Computed values

When C on the N site (C_N) in barium palladium copper nitride (Ba2PdCuN) (space group P4/mmm) (1 in 6) is calculated with r2SCAN+SOC, the substitution energy is 2.13 eV.

We ran r2SCAN on Te on the Cl site (Te_Cl) (site 3 of 4) in strontium chloride (SrCl4) (space group P-1) (1 in 24) and found that its substitution energy is 0.54 eV.